compound & symmetry & theory & result \\
\hline
InZrAg2 & Fm-3m & r²SCAN & interband ε2 (0.5 eV) 2.4; interband ε2 (0.75 eV) 7.7; interband ε2 (1 eV) 13; interband ε2 (1.25 eV) 16; interband ε2 (1.5 eV) 18; interband ε2 (2 eV) 13 \\
NiFe2Mo & I-4m2 & r²SCAN & interband ε2 (0.5 eV) 54; interband ε2 (0.75 eV) 45; interband ε2 (1 eV) 41; interband ε2 (1.25 eV) 33; interband ε2 (1.5 eV) 35; interband ε2 (2 eV) 32 \\
ordered Ba0.5Sr0.5In3 & P-6m2 & r²SCAN & interband ε2 (0.5 eV) 71; interband ε2 (0.75 eV) 45; interband ε2 (1 eV) 40; interband ε2 (1.25 eV) 28; interband ε2 (1.5 eV) 33; interband ε2 (2 eV) 15 \\
MnMo3Ta4 & P4/mmm & r²SCAN & interband ε2 (3 eV) 19; interband ε2 (5 eV) 18 \\
Zn4Ni3 & P6_3/m & r²SCAN & interband ε2 (0.5 eV) 70; interband ε2 (0.75 eV) 52; interband ε2 (1 eV) 35; interband ε2 (1.25 eV) 31; interband ε2 (1.5 eV) 24; interband ε2 (2 eV) 14 \\
GaPd4La2Sb3 & P-4m2 & r²SCAN & interband ε2 (3 eV) 9.6; interband ε2 (5 eV) 6.8 \\
PtMgSr2 & Cmcm & r²SCAN & interband ε2 (0.5 eV) 49; interband ε2 (0.75 eV) 37; interband ε2 (1 eV) 27; interband ε2 (1.25 eV) 22; interband ε2 (1.5 eV) 17; interband ε2 (2 eV) 8.8 \\
Ir3Zr2Sc2 & R-3m & r²SCAN & interband ε2 (3 eV) 13; interband ε2 (5 eV) 14 \\
La4Ni2Zn3 & C2/m & r²SCAN & interband ε2 (3 eV) 10; interband ε2 (5 eV) 5.4 \\
RuV2C & R-3m & r²SCAN & interband ε2 (3 eV) 19; interband ε2 (5 eV) 12 \\
SnPdRh2 & P4/mmm & r²SCAN & interband ε2 (3 eV) 17; interband ε2 (5 eV) 8.3 \\
Pb4Tl3 & I4/mmm & r²SCAN & interband ε2 (3 eV) 13; interband ε2 (5 eV) 2.0 \\